Cu substituting for Co at the Σ11 (113)[1-10] symmetric tilt grain boundary in fluorite CoSi2, one solute atom per 0.94 nm² by DFT-r2SCAN (remark: not checked against measurements; the host has moments that may be an artifact; the fracture surfaces are metastable) -> solute-induced change in the work of separation per solute atom in the Rice-Wang model, solute staying where cleavage leaves it (negative = embrittling) -0.56 eV, change in work of separation per unit area (solute left in its as-cleaved position) -0.10 J/m2, E$_{seg}$^FS (substitutional in bulk CoSi$_2$ → as-cleaved surface site, negative = bound) -0.57 eV
amorphous HfO$_2$ surface bearing 6.7 OH groups per nm², full inhibitor layer of pinacolborane (bound by HBpin + H* → BC6H12O2* + H2), supercell area 1.19 nm², surface density 3.3 molecules per nm² by r2SCAN+rVV10 (remark: one patch of a glass that a learned potential made; sensitive to the site; the full layer is bonded otherwise than a lone molecule) -> mean B–O bond distance between adsorbate and surface 1.34 Å, average total Bader charge of the largest chemisorbed fragment of a molecule 0.80 e, dipole moment change per cell with respect to the uninhibited surface (positive end outward = positive) 0.44 e Å
orthorhombic Al$_3$Ni (space group Pnma), Cl substitutional on Al, aluminum site at Wyckoff position 4c by RPBE (remark: not checked against measurements) -> relative formation energy of Cl (most stable site = 0) under extreme Al-rich conditions, at which a native defect forms at no energy cost 0.64 eV, relative formation energy of Cl (most stable site = 0) under extreme Ni-rich conditions, at which a native defect forms at no energy cost 0.00 eV, relative formation energy of Cl (most stable site = 0) at chemical potentials midway between the two limits 0.00 eV
a-InGaZnO$_4$ cooled at a rate of 270 × 10¹² K/s, O atom (neighbours Zn at 1.92 Å (which has 4 O), Ga at 1.99 Å (5 O), In at 2.05 Å (4 O), Zn at 2.14 Å (5 O); 1.76 Å from the defect) at an O vacancy (charge +2; the missing O was bonded to 2 In and 2 Zn; nearest metals Zn at 1.6 Å, Zn at 1.9 Å, In at 2.5 Å, In at 2.6 Å and Ga at 3.0 Å), broadened by 1 eV, energy scale aligned to the experimental peak of ZnO by r2SCAN with half a core hole (remark: not checked against measurements; a learned potential made the glass; includes a lasting rearrangement of the glass) -> O K-edge σ$_{abs}$ at peak 1 of 5 1.03 Mb, σ$_{peak}$ (O K-edge, 2nd of 5 peaks) 0.82 Mb, σ$_{peak}$ (O K-edge XAS, peak 3 of 5) 0.81 Mb, O K-edge absorption cross section at the 4th of 5 peaks 0.67 Mb, O K-edge absorption cross section at the 5th of 5 peaks 0.44 Mb
YAG (Al$_5$Y$_3$O$_{12}$), Ru$_\text{i}$, atoms exchanged with reservoirs of the pure elements by DFT-HSE06 (remark: a lower state may be missing; a hybrid suits this metal reservoir poorly; not checked against measurements) -> defect formation energy at the valence band maximum (q = 0) 7.67 eV
gaseous [FeCl2]2 by PBE0-D3(BJ) (remark: a ground state's spin is unsure) -> min. d(Fe-Cl) (central atom–ligand) 2.127 Å, upper end of the range of central Fe to ligand Cl distances 2.305 Å, q(Fe) of the central atom, IAO 1.17 e, Q$_{Bader}$ of the central Fe 1.24 e, spacing between the two central atoms 3.047 Å
wurtzite GaN with Ca on 16.7% of the cation sites and Si on 16.7% of the cation sites, stress-free, one quasi-random Ga32Ca8Si8N48 cell by DFT-r2SCAN (remark: not checked against measurements; functionals disagree widely) -> k_t² 1.1 %
gas-phase dissociative electron attachment e⁻ + GeEt2Cl2 → GeEt2Cl + Cl⁻ by ωB97M-V//ωB97X-D3(BJ) (remark: not checked against measurements) -> thermochemical reaction threshold ΔE(0 K) 0.73 eV
amorphous SiO$_2$ surface bearing 4.1 OH groups per nm², tetraisopropoxohafnium adsorbed on a full inhibitor layer of bis(dimethylamino)dimethylsilane (bound by SiMe2(NMe2)2 + H* → SiC4H12N* + C2H7N; 2.1 per nm²), less one molecule per cell,, 1.45 nm² surface unit cell, gas-phase pressure of 10 Pa by transition-state theory on HSE06-D3(BJ)//r2SCAN+rVV10 (remark: not checked against measurements; crowded by its periodic images; one patch of a glass that a learned potential made; the reference layer relaxed to a lower form; the slab has a lower form; with estimated vibrations) -> log10(θ) at adsorption-desorption equilibrium for the intact molecule, 250 °C, reactions ignored -4.2
aqueous cleavage of the Hf-O bond of Hf(OH)3-OZr(OH)3 (a cluster model of doped or mixed HfO2) by F⁻, 3 additional explicit H₂O, etchant at 1 mol L⁻¹, path starting with binding of the new group at the metal center by ωB97M-V/SMD//B3LYP-D4 (remark: this method missed its lab check; the metal has fewer neighbors than in many solids, so may react far more easily than its film; the metal may hold too few waters; ωB97M-V's barriers on metals are below measured ones; forms with a further bridge, which can be much lower, were left out) -> gas-phase electronic contribution to the activation free energy at 25 °C 49.6 kJ/mol, continuum solvation contribution to ΔG‡ at 25 °C 6.1 kJ/mol, ΔZPVE term in ΔG‡ (25 °C) 1.5 kJ/mol, ΔH‡_thermal (25 °C, excl. ZPE) -4.2 kJ/mol, −TΔS‡ at 25 °C 7.9 kJ/mol
adlayer of tmeda on Ni/Si-terminated NiSi(010) (axes b < a < c), 1.16 nm² cell, tmeda: tetramethylethylenediamine by r2SCAN+rVV10//rev-vdW-DF2 (remark: not checked against measurements) -> ΔE$_{ads}$ per adsorbate (mean, 1.7 nm^-2, negative = exothermic) -1.31 eV, ΔE$_{ads}$ per adsorbate (mean, 2.6 nm^-2, negative = exothermic) -1.19 eV
reaction RuCp2* → Ru(cyclo[CCHCHCHCH])(Cp)* + H* on Ru(0001) precovered with 5.0 O per nm², supercell area of 1.59 nm² by harmonic transition-state theory on RPBE//rev-vdW-DF2 (remark: may be too fast, as any rise to the separated fragments isn't counted; the reactant is unbound in this method, so this means little) -> base-10 logarithm of the forward reaction rate constant in s⁻¹ at 200 °C 7.6, base-10 logarithm of the forward reaction rate constant in s⁻¹ at 300 °C 8.4, base-10 logarithm of the forward reaction rate constant in s⁻¹ at 400 °C 9.0
bare Mo(110) vs. a-SiO$_2$ (4.1 OH/nm²), initial uptake of bis(cyclopentadienyl)dihydridomolybdenum after the inhibitor aniline (100 Pa; a layer with a one-molecule gap in each cell wherever it stays), precursor supplied at 10 Pa by transition-state theory on r2SCAN+rVV10 (no better than guessing on published processes) (remark: this method missed its lab check on sticking probabilities; first steps on ideal surfaces, not a film's selectivity; one patch of a glass that a learned potential made; the limits are for a further step that takes 1 s or no time; the slab has a lower form; this approach missed its lab check on selectivity; uptake on Mo(110) may be too high; uptake on SiO2 may be too high) -> log10 uptake-rate ratio, Mo(110) over SiO$_2$, at 150 °C (lower bound) 0.0, log10 uptake-rate ratio, Mo(110) over SiO$_2$, at 250 °C (lower bound) 4.7, upper bound of log_10(r_Mo(110)/r_SiO$_2$), r = uptake rate, at 150 °C 7.5, upper bound of log_10(r_Mo(110)/r_SiO$_2$), r = uptake rate, at 250 °C 6.9
Si(nPr)(OMe)3 adsorbed on amorphous Si3N4 with 4.3 NH2 and 4.3 NH per nm², adsorbed as the whole molecule, 0.43 per square nanometre by r2SCAN+rVV10 (remark: one small patch, and a learned potential made the glass; the surface is metastable, as it has a lower form) -> shortest donor-H-to-acceptor distance in N-H···O hydrogen bonds from the surface 2.03 Å, maximum adsorption-induced Si–O bond length change 0.022 Å
CsCl-type AlY, crystal structure from r2SCAN by r2SCAN + Boltzmann transport with a constant mean free path (remark: this method missed its lab check) -> effective carrier density derived from the magnitude of the averaged Hall coefficient at 295 K 1.44 ×10²² cm⁻³, Hall mobility per nm of mean free path at 295 K 1.89 cm² V⁻¹ s⁻¹
gaseous GaMe(Me-amd)⁺, singlet, cation of: (N,N'-dimethylacetamidinato)(methyl)gallium by ωB97X-D3(BJ) -> distance from the gallium centre to a ligand carbon atom 1.916 Å, distance from the gallium centre to a ligand nitrogen atom 1.921 Å, C-Ga-N bond angle 145 degrees, θ(N–Ga–N) 70 degrees